Simulation summary

compound; observed; theory; remark; electron barrier height [eV]; hole barrier height [eV]
Gd on top of Si (001); Gd on Si: Schottky barrier for electrons = 0.37 eV (n-type Si, contact is silicide formed by reaction of the metal); r2SCAN with HSE06 band edges; 4f levels left out; 0.0873; 1.03
InSb (110) covered by Pd4Se (100); -; r2SCAN+rVV10 with HSE06 band edges; this method failed a lab check: a barrier's change between two metals on one substrate; -0.138; 0.227
Pnma Ir2Si(100) on Fm-3m BaO(100); -; r2SCAN+rVV10 with HSE06 band edges; this method failed a lab check: a barrier's change between two metals on one substrate; 0.977; 2.25
SnO2 (110) covered by TiRu (110); -; r2SCAN+rVV10 with HSE06 band edges; this method failed a lab check: a barrier's change between two metals on one substrate; -0.501; 3.35
In2O3 (100) covered by TaC (100); -; r2SCAN+rVV10 with HSE06 band edges; this method failed a lab check: a barrier's change between two metals on one substrate; -0.111; 2.71
YTaO4 (010) covered by Mo (110); -; r2SCAN+rVV10 with HSE06 band edges; this method failed a lab check: a barrier's change between two metals on one substrate; 0.647; 4.99
CaCrO4 (100) covered by Ti (10-10); -; r2SCAN+rVV10 with HSE06 band edges; this method failed a lab check: a barrier's change between two metals on one substrate; 0.139; 3.42
BaSnO3 (110) covered by Al (110), fit 4; -; r2SCAN+rVV10 with HSE06 band edges; this method failed a lab check: a barrier's change between two metals on one substrate; -0.624; 3.21